DFT results

At the PBE+D3(BJ) level, a two-dimensional crystal of ordered MoSe0.5Te1.5 (biaxially strained in plane by +0.75%) shows an average nearest-neighbor distance of 2.658 Å, a thickness d from the bottommost to the topmost atom of 10.34 Å, a shortest Te–X distance (X in the first shell) of 2.692 Å and a longest Te–neighbour distance in the first coordination sphere of 2.832 Å.

At the DFT (r2SCAN) level, BaPbTi2O6 (#123) (in the unit cell of BaPbZr2O6) shows an average nearest-neighbor distance of 2.251 Å and a ⟨dNN⟩ (Ti site, 6-fold coordination) of 2.092 Å.

According to DFT (PBEsol), LaScTa2O8 (#8) (under uniaxial strain of +1.5% in the [001] direction, other dimensions fixed) has an average nearest-neighbor distance of 1.985 Å, a shortest Ta–X distance (X in the first shell) of 1.837 Å and a longest Ta–neighbour distance in the first coordination sphere of 2.154 Å.

At the DFT (PBE) level, ordered Na0.5Li0.5Cl (#123) (-4.5% (001) biaxial strain, out-of-plane dimension fixed) shows an average nearest-neighbor distance of 2.609 Å, a shortest Li–X distance (X in the first shell) of 2.609 Å and a longest Li–neighbour distance in the first coordination sphere of 2.729 Å.

At the PBE+D3(BJ) level, Mo3ReS8 (#187) (+2% (0001) biaxial strain, out-of-plane dimension fixed) shows an average nearest-neighbor distance of 2.408 Å, a shortest S–X distance (X in the first shell) of 2.390 Å and a longest S–neighbour distance in the first coordination sphere of 2.414 Å.

According to DFT (PBEsol), ZnBi2GeO6 (#146) (in the unit cell of ZnBi2SnO6) has an average nearest-neighbor distance of 2.004 Å and a ⟨dNN⟩ (Ge site, 6-fold coordination) of 1.961 Å.

According to DFT (PBEsol), InGa2N3 (#36) (under uniaxial strain of -1.5% in the [100] direction, other dimensions fixed) has an average nearest-neighbor distance of 1.967 Å, a shortest Ga–X distance (X in the first shell) of 1.924 Å and a longest Ga–neighbour distance in the first coordination sphere of 1.968 Å.

At the DFT (PBE) level, In4GaAs2Sb3 (#160) (+3% (001) biaxial strain, out-of-plane dimension fixed) shows an average nearest-neighbor distance of 2.770 Å, a shortest Sb–X distance (X in the first shell) of 2.735 Å and a longest Sb–neighbour distance in the first coordination sphere of 2.901 Å.

At the DFT (PBEsol) level, O3-NaCrO2 (#166) (under uniaxial strain of -3% in the [1-100] direction, other dimensions fixed) (remark: not the ground state) shows an average nearest-neighbor distance of 2.058 Å, a shortest Cr–X distance (X in the first shell) of 1.977 Å and a longest Cr–neighbour distance in the first coordination sphere of 1.999 Å.

According to DFT (PBEsol), Sr2CaGa3Ge3H3 (#146) (remark: doubtful) has an average nearest-neighbor distance of 2.099 Å.

At the DFT (PBE) level, Zr5Si3 (#193) (in the unit cell of Ta5Si3) shows an average nearest-neighbor distance of 2.606 Å and an avg. 1NN shell distance (Zr site) of 2.942 Å.

At the DFT (PBEsol) level, CoPt2NiSi4 (#6) (under uniaxial strain of +2% in the [001] direction, other dimensions fixed) shows an average nearest-neighbor distance of 2.320 Å, a shortest Pt–X distance (X in the first shell) of 2.373 Å and a longest Pt–neighbour distance in the first coordination sphere of 2.855 Å.

At the DFT (PBE) level, NaBiO2 (#194) (in the unit cell of InBiO2) shows an average nearest-neighbor distance of 2.286 Å and a ⟨dNN⟩ (Na site, 2-fold coordination) of 2.232 Å.

According to DFT (r2SCAN), Ba3ZrTi2O9 (#99) (under uniaxial strain of +1% in the [001] direction, other dimensions fixed) has an average nearest-neighbor distance of 2.158 Å, a shortest O–X distance (X in the first shell) of 1.864 Å and a longest O–neighbour distance in the first coordination sphere of 2.123 Å.

According to DFT (LDA), PdNi3SiGe3 (Pm) (+3.6% uniaxial strain along [100], other dimensions held) has an average nearest-neighbor distance of 2.351 Å, a shortest Ni–X distance (X in the first shell) of 2.292 Å and a longest Ni–neighbour distance in the first coordination sphere of 2.907 Å.

At the rev-vdW-DF2 level, orthorhombic GeS (Pnma) (+3.6% biaxial strain in the (100) plane, other dimensions held) shows an average nearest-neighbor distance of 2.450 Å, a shortest S–X distance (X in the first shell) of 2.450 Å and a longest S–neighbour distance in the first coordination sphere of 2.502 Å.

At the DFT (PBE) level, Ta2O5 (#59) (-1.5% (100) biaxial strain, out-of-plane dimension fixed) shows an average nearest-neighbor distance of 1.930 Å, a shortest Ta–X distance (X in the first shell) of 1.893 Å and a longest Ta–neighbour distance in the first coordination sphere of 2.191 Å.

According to DFT (PBEsol), a two-dimensional crystal of Hf3VS8 has an average nearest-neighbor distance of 2.444 Å, a thickness d from the bottommost to the topmost atom of 2.975 Å, a cell length a of 7.003 Å and a ⟨dNN⟩ (Hf site, 6-fold coordination) of 2.514 Å.

At the DFT (PBE) level, InTe2 (#164) (+2% (001) biaxial strain, out-of-plane dimension fixed) shows an average nearest-neighbor distance of 3.059 Å, a shortest In–X distance (X in the first shell) of 3.059 Å and a longest In–neighbour distance in the first coordination sphere of 3.059 Å.

According to DFT (PBE), Al3PAs2 (#44) (under uniaxial strain of +2% in the [100] direction, other dimensions fixed) has an average nearest-neighbor distance of 2.433 Å, a shortest As–X distance (X in the first shell) of 2.486 Å and a longest As–neighbour distance in the first coordination sphere of 2.494 Å.

According to DFT (LDA), defect chalcopyrite CdAl2Te4 (+3% (001) biaxial strain, out-of-plane dimension fixed) has an average nearest-neighbor distance of 2.659 Å, a shortest Al–X distance (X in the first shell) of 2.633 Å and a longest Al–neighbour distance in the first coordination sphere of 2.636 Å.

According to DFT (PBEsol), AgAuSc2O4 (P-6m2) (on the lattice of AgAuIn2O4) has an average nearest-neighbor distance of 2.110 Å and a ⟨dNN⟩ (Sc site, 6-fold coordination) of 2.157 Å.

According to DFT (r2SCAN), a two-dimensional crystal of BiScSTe2 (biaxially strained in plane by +2%) has an average nearest-neighbor distance of 2.919 Å, a thickness d from the bottommost to the topmost atom of 6.670 Å, a shortest S–X distance (X in the first shell) of 2.853 Å and a longest S–neighbour distance in the first coordination sphere of 3.055 Å.

According to DFT (PBE), HfZrTi2Ir4Si4 (#6) (strained +1.5% in shear between [100] and [010]) has an average nearest-neighbor distance of 2.523 Å, a shortest Ir–X distance (X in the first shell) of 2.406 Å and a longest Ir–neighbour distance in the first coordination sphere of 2.522 Å.